rev-vdW-DF2//r2SCAN+rVV10 gives the reaction Sn* + 4 F* + 4 H2(g) → Sn vacancy + SnH4(g) + 4 HF(g) at a top Sn atom (originally bonded to 6 F) on SnF4(001) (A = 1.65 nm² per surface cell) (remark: r2SCAN+rVV10 missed its lab check on which materials etch) a ΔE_rxn per atom removed (overall reaction) of 4.67 eV.